Simulation summary

orthorhombic F3Y [Pnma], Ag replacing Y by r2SCAN meta-GGA (remark: this charge state isn't settled) → nearest-neighbour Ag–F distance, charge state +3 1.92 Å, silver displacement from the lattice site in the +3 charge state 0.57 Å, nearest-neighbour Ag–F distance, charge state +1 1.97 Å, silver displacement from the lattice site in the +1 charge state 0.39 Å, nearest-neighbour Ag–F distance, charge state 0 2.08 Å, silver displacement from the lattice site in the 0 charge state 0.38 Å